Task: estimate the LAK on r2SCAN geometries result for a Zn atom (bonded to 4 O at 1.91 to 2.09 Å) in amorphous In-Zn oxide (In:Zn = 1:2) (defect-free, quenched sample 3) (remark: such values missed their lab check; a learned potential made the glass).
Answer: C_Q (e²qQ/h) of ⁶⁷Zn 26.9 MHz

Q: What does r2SCAN give for a Zn atom (bonded to 5 O; 2.56 Å from the defect) at interstitial H (charge -1; as a hydroxyl; nearest metals Ga at 2.5 Å, Zn at 2.5 Å, Zn at 2.6 Å, Ga at 2.7 Å and In at 2.9 Å) in amorphous In-Ga-Zn oxide (In:Ga:Zn = 1:3:2) (remark: such values missed their lab check; a learned potential made the glass; metals trap two of the electrons, and in HSE06 such forms are almost never as stable as charge +1; includes a lasting rearrangement of the glass)?
A: The C_Q (e²qQ/h) of ⁶⁷Zn is -16.2 MHz and the asymmetry parameter of the nuclear quadrupole interaction is 0.65.

Q: What does HSE06 on r2SCAN geometries give for a Zn atom (bonded to 4 O; 3.21 Å from the defect) at an O vacancy (charge +2; the missing O was bonded to 4 Zn; nearest metals Zn at 2.1 Å, Zn at 2.4 Å, Zn at 2.5 Å, Zn at 3.1 Å and Zn at 3.2 Å) in amorphous oxide of In and Zn in the atomic ratio 1:5 (remark: such values missed their lab check; a learned potential made the glass; includes a lasting rearrangement of the glass)?
A: The C_Q (e²qQ/h) of ⁶⁷Zn is 24.5 MHz.

Q: What does HSE06 on r2SCAN geometries give for a Zn atom (neighbours O at 1.91, 2.00, 2.07 and 2.41 Å; H at 1.65 Å; nearest metal Zn at 2.86 Å; 1.65 Å from the defect) at an O vacancy with one H 3.7 Å away (charge -1; as H on metal; the missing O was bonded to 4 Zn; the metals nearest to the vacant site are Zn at 1.3 Å, Zn at 1.7 Å, Zn at 1.7 Å, Zn at 2.8 Å and In at 3.3 Å) in amorphous oxide of In and Zn in the atomic ratio 1:3 (remark: such values missed their lab check; a learned potential made the glass; it may ionize in a larger cell; metals trap two of the electrons, and in HSE06 such forms are almost never as stable as charge +1; includes a lasting rearrangement of the glass)?
A: The C_Q (e²qQ/h) of ⁶⁷Zn is 18.9 MHz and the asymmetry parameter of the nuclear quadrupole interaction is 0.56.